r²SCAN on HSE06 geometries run on w-AlN, vacancy on the Al sublattice (VAl), charge -1, spin 1, about Cs symmetry, nucleus: N with 3 Al at 1.87 to 1.89 Å, with the most spin, mean of 2 alike (remark: in a test radical the isotropic part was over 25% off the all-electron value) finished: isotropic part of the nitrogen-14 hyperfine tensor = 24.3 MHz, dipolar hyperfine coupling T of ¹⁴N (A∥ = A_iso + 2T) = 16.9 MHz
r²SCAN on HSE06 geometries run on beta-Si₃N₄, vacancy on the Si sublattice (VSi), charge -3, spin 1/2, about Cs symmetry, nucleus: N with 2 Si at 1.65 to 1.66 Å, with the most spin (remark: in a test radical the isotropic part was over 25% off the all-electron value) finished: isotropic part of the nitrogen-14 hyperfine tensor = 47.1 MHz, dipolar hyperfine coupling T of ¹⁴N (A∥ = A_iso + 2T) = 35.2 MHz
DFT-HSE06 run on zinc blende BN, substitutional O on the N site (ON), charge 0, spin 1/2, about Td symmetry, nucleus: N with 4 B at 1.56 to 1.57 Å, 3.88 Å from the atom with the most spin, mean of 12 alike (remark: this charge is never the stable one; may not be the lowest state of this charge; not fully relaxed; the cell is far too small for this state) finished: isotropic part of the nitrogen-14 hyperfine tensor = 12.2 MHz, dipolar hyperfine coupling T of ¹⁴N (A∥ = A_iso + 2T) = 0.01 MHz, ¹⁴N nuclear quadrupole coupling constant = 0.05 MHz, atomic spin population (Voronoi partitioning) = 0.004 electrons, s-orbital spin population in the atom's PAW sphere = 0.004 electrons
DD-PBE0 on HSE06 geometries run on α-GaN, substitutional Ti on the Ga site (TiGa), charge 0, spin 1/2, about Cs symmetry, nucleus: N with 3 Ga at 1.93 to 1.94 Å and 1 Ti at 2.01 Å, 2.01 Å from the atom with the most spin, mean of 2 alike finished: isotropic part of the nitrogen-14 hyperfine tensor = -3.42 MHz, dipolar hyperfine coupling T of ¹⁴N (A∥ = A_iso + 2T) = 0.55 MHz, ¹⁴N nuclear quadrupole coupling constant = -1.65 MHz, atomic spin population (Voronoi partitioning) = 0.013 electrons
PBEsol on HSE06 geometries run on sinoite (Si₂N₂O), F-H pair (F_O–Hᵢ), charge -1, spin 1/2, about Cs symmetry, nucleus: N with 3 Si at 1.71 to 1.81 Å, 1.81 Å from the atom with the most spin, mean of 2 alike (remark: this charge is never the stable one) finished: isotropic part of the nitrogen-14 hyperfine tensor = 5.01 MHz, dipolar hyperfine coupling T of ¹⁴N (A∥ = A_iso + 2T) = 1.09 MHz, ¹⁴N nuclear quadrupole coupling constant = -2.18 MHz, atomic spin population (Voronoi partitioning) = 0.028 electrons
r²SCAN on HSE06 geometries run on corundum (Al₂O₃), N-H pair (N_O–Hᵢ), charge +1, spin 1/2, about C1 symmetry, nucleus: N with 1 H at 1.03 Å and 4 Al at 1.93 to 2.22 Å, part of the defect and with the most spin (remark: in a test radical the isotropic part was over 25% off the all-electron value) finished: isotropic part of the nitrogen-14 hyperfine tensor = 36.8 MHz, dipolar hyperfine coupling T of ¹⁴N (A∥ = A_iso + 2T) = 33.5 MHz
DFT-HSE06 run on m-HfO₂, N-N pair (NO–NO), charge +1, spin 1/2, on the O site with 3 Hf at a mean 2.08 Å and the O site with 3 Hf at a mean 2.08 Å, about C1 symmetry, nucleus: N with 1 N at 1.36 Å and 2 Hf at 2.10 to 2.19 Å, part of the defect and with the most spin finished: isotropic part of the nitrogen-14 hyperfine tensor = 25.5 MHz, dipolar hyperfine coupling T of ¹⁴N (A∥ = A_iso + 2T) = 30.5 MHz, ¹⁴N nuclear quadrupole coupling constant = -4.50 MHz, asymmetry parameter η = 0.20, atomic spin population (Voronoi partitioning) = 0.607 electrons, s-orbital spin population in the atom's PAW sphere = 0.016 electrons